Q: What does HSE06 hybrid DFT give for substitutional Co on the Ir site in hexagonal IrAl3 (space group P6_3/mmc, No. 194) (12.5% Co doping)?
A: The density of states within about 0.4 eV of the Fermi level is 0.172 states/eV per atom.

Task: estimate the r2SCAN meta-GGA result for the (11-20) surface of rhombohedral CdAl4Sb4S (space group R3m, No. 160) (t_film = 4.3 Å).
Answer: surface energy 0.49 J/m²